Crystal & Symmetry & Functional & Volume per atom [Å³ per atom] \\
\hline
YScIn2N4 & Fmmm & PET-OMat-S (machine-learned potential) & 13 \\